DFT results

| Crystal | Symmetry | Case | Method | Remark | Isotropic hyperfine parameter a for ²⁷Al [MHz] | b(²⁷Al) = (A_∥ − A_iso)/2 [MHz] |
|---|---|---|---|---|---|---|
| alpha-Al2O3 | R-3c | Mg on Al's site next to interstitial H, charge -1, spin 1/2, about C3 symmetry, nucleus: Al with 6 O at 1.83 to 2.02 Å, 3.65 Å from the atom with the most spin, mean of 3 alike | DD-PBE0 on HSE06 geometries | this charge is never the stable one; the isotropic part lacks core polarization | 2.51 | 0.51 |
| wurtzite aluminum nitride | P6_3mc, #186 | Si at the N position, charge +1, spin 1, about Cs symmetry, nucleus: Al with 4 N at 1.86 to 2.27 Å and 1 Si at 2.41 Å, 2.41 Å from the atom with the most spin | DFT-HSE06 | the isotropic part lacks core polarization | -7.29 | 7.09 |